rev-vdW-DF2//r²SCAN+rVV10 gives the etch step (*O)3Si(OH) + HF(g) + HF(g) → (*O)2SiF(OH) + *OH + HF(g) (HF breaking the Si-O back bond, with a second HF as the proton's relay) on amorphous SiO<sub>2</sub> surface with 1.4 free OH/nm² (at the Si that starts bonded to O at 1.62, O at 1.64, O at 1.64 and O at 1.66 Å, whose 1.66 Å bond breaks, 1.45 nm² cell) (remark: not checked against measurements; one patch of a glass that a learned potential made; one site of one small amorphous model; the surface is metastable, as it has a lower form) a co-adsorption energy of the two reactant molecules (negative if bound) of -1.25 eV and an energy of the separated products relative to the separated reactants for the best site found of -1.98 eV.